| crystal | space group | theory | remark | enthalpy of formation [eV atom⁻¹] |
|---|---|---|---|---|
| YCuSi | P63/mmc | r²SCAN+D3(BJ)-ATM | - | -0.8 |
| TaCoNi2 | I-4m2 | DFT (LDA) | doubtful: it includes the strain energy of another functional's geometry | -0.3 |
| ordered In0.5Ga0.5As0.375Sb0.625 | Cm | optB86b-vdW | doubtful: it includes the strain energy of another functional's geometry | -0.1 |
| Ag2SeS3 | Cc | hybrid DFT (HSE06) | - | 0.0 |
| Ca3Mg4La | P4/mmm | MACE-MPA-0 (machine-learned potential) | - | -0.1 |
| Ni3Pt | P63/mmc | r²SCAN+rVV10 | doubtful: it includes the strain energy of another functional's geometry | -0.1 |
| WMn2Si | Fm-3m | vdW-DF2 | doubtful: it includes the strain energy of another functional's geometry | 0.0 |
| Al3PAs2 | P63mc | mBEEF | doubtful: it includes the strain energy of another functional's geometry | -0.7 |
| YIr2GaSi | P4/nmm | hybrid DFT (HSE06) | doubtful: it includes the strain energy of another functional's geometry | -1.1 |
| Cu4GaGe | Imma | r²SCAN+D3(BJ) | doubtful: it includes the strain energy of another functional's geometry | 0.0 |
| Rb2AgBr3Cl | Amm2 | LAK | doubtful: it includes the strain energy of another functional's geometry | -1.5 |
| YGaN2 | P3121 | LAK | doubtful: it includes the strain energy of another functional's geometry | -1.1 |
| KSnF3 (potassium trifluorostannate(II)) | R-3 | SevenNet-0 (machine-learned potential) | - | -2.5 |
| SrZnO2 | Pnma | MACE-MPA-0 (machine-learned potential) | - | -2.2 |
| Ti3WIr2 | P4/mmm | optPBE-vdW | doubtful: it includes the strain energy of another functional's geometry | -0.6 |
| ordered Rb0.5K0.5N2 | C2/m | DFT (r2SCAN) | - | -0.2 |
| ordered Hf0.75Ti0.25Se2 | R-3m | PET-OMat-S (machine-learned potential) | doubtful: it includes the strain energy of another functional's geometry | -1.3 |
| RhSeSO8 | Cm | rev-vdW-DF2 | - | -0.8 |
| ordered Mg0.5Zn0.5Na2SiSe4 | Amm2 | SevenNet-l3i5+D3(BJ) (machine-learned potential) | - | -0.8 |
| Ti6Ni7Al16 | Fm-3m | OFR2 | doubtful: it includes the strain energy of another functional's geometry | -0.6 |
| Sr3Sn5 | Cmcm | LAK | doubtful: it includes the strain energy of another functional's geometry | -0.5 |
| CaGe3 | I4/mmm | vdW-DF3-opt1 | doubtful: it includes the strain energy of another functional's geometry | -0.3 |
| Ti2Pt2CoCu3 | Pm | hybrid DFT (HSE06) | - | -0.4 |
| Ca3AuIn3Si2 | P-62m | DFT-PBEsol | - | -0.6 |